First-principles data

compound & symmetry & system & method & remark & surface formation energy [J/m^2] \\
\hline
Sr6CaY2O9 & P-31m & (0001) surface & r2SCAN+rVV10 & - & 0.83 \\
CsPdH$_{3}$ (110) & #71 & - & r2SCAN+rVV10 & - & 0.21 \\
HfIrAs & Pnma & (110) surface & r2SCAN+rVV10 & - & 1.77 \\
Ba$_{2}$Sr$_{3}$P$_{3}$H (201) & #12 & - & r²SCAN & - & 0.64 \\
TlBi$_{3}$Te$_{2}$I$_{6}$ (101) & #5 & - & r2SCAN+rVV10 & - & 0.20 \\
Bi$_{2}$OI$_{4}$ (001) & #2 & - & r2SCAN+rVV10 & perhaps lowered by a distortion & 0.20 \\
RbAgCdTe2 & Pnma & (011) surface & r2SCAN+rVV10 & - & 0.41 \\
rutile MgF$_{2}$ (100) & - & - & r²SCAN & - & 0.88 \\
BaMg$_{2}$BiSb (001) & #62 & - & r²SCAN & - & 0.56 \\
MgNiMnF6 & P42nm & (210) surface & r2SCAN+U & may be polar & 0.81 \\
InGaS$_{2}$ (010) & #31 & - & r2SCAN+rVV10 & - & 0.55 \\
In$_{5}$ON$_{4}$ (0001) & #164 & - & r²SCAN & - & 0.54 \\
ZnBe2N2 & Cmc21 & (110) surface & r²SCAN & - & 0.94 \\
Ca$_{2}$TaSi$_{6}$N$_{11}$ (111) & #100 & - & r²SCAN & - & 1.74 \\
InNb3S6 & P6322 & (0001) surface & r²SCAN & - & 0.09 \\
Rh$_{3}$Bi$_{2}$ (0001) & #166 & - & r²SCAN & - & 0.77 \\
Cs$_{2}$ZnPb (103) & #84 & - & r²SCAN & may be polar & 0.26 \\
BaRhSiH (001) & #129 & - & r²SCAN & - & 0.63 \\
Pt$_{10}$Zn$_{7}$Ga$_{3}$ (120) & #25 & - & r²SCAN & - & 1.23 \\
Fe8Co3Au & P4/mmm & (001) surface & r²SCAN & - & 1.50 \\
HfNiGe (100) & #216 & nonmagnetic calculation & r²SCAN & - & 2.28 \\
YZr$_{5}$N$_{4}$ (100) & #12 & - & r²SCAN & - & 1.51 \\
Ag$_{3}$In$_{8}$Ga (110) & #89 & - & r²SCAN & - & 0.48 \\
PtSi$_{2}$ (110) & #225 & - & r²SCAN & - & 0.95 \\
NiGeO$_{3}$ (22$\bar{1}$) & #15 & - & r2SCAN+U & - & 1.09 \\
Gd2Fe3Ni7 & Cmmm & (201) surface & r²SCAN & - & 2.02 \\
LiAlSiTe4 & I-4 & (101) surface & r²SCAN & may be polar & 0.38 \\
Ca3SiO & Pnma & (120) surface & r²SCAN & - & 1.01 \\
Ga$_{3}$GeSbAs$_{2}$ (172) & #44 & - & r²SCAN & - & 0.69 \\
Mg$_{2}$InSbTe$_{2}$ (01$\bar{1}$4) & #156 & - & r2SCAN+rVV10 & - & 0.49 \\
NiAl$_{2}$ (331) & #225 & nonmagnetic calculation & r²SCAN & - & 1.67 \\
Ti$_{4}$ON$_{4}$ (100) & #87 & - & PBEsol & - & 1.43 \\